Simulation summary

r2SCAN gives Al incorporated in place of trivalent C (bonded to three Si) near the interface between SiO2 and basal-plane 4H-SiC (d = 0.9 Å into 4H-SiC, interface 2: SiO2/C-face 4H-SiC(000-1)) (remark: one site in one model; includes a wider rearrangement of the stack; its depth differs with its charge; not checked against measurements) a passivation reaction energy (negative if exothermic) exchanging atoms with fcc Al and graphite (Fermi level at mid-gap of 4H-SiC) of 3.24 eV.